- RbH2PO3Te (Cm, No. 8): PBEsol E_f -1.45 eV per atom
- Mg2CdZn3O6 (Cm), -2.25% uniaxial strain along [001], other dimensions held: PBEsol (remark: doubtful: two programs disagree under PBEsol) hole effective mass m_h* harmonically averaged over directions 0.803 m₀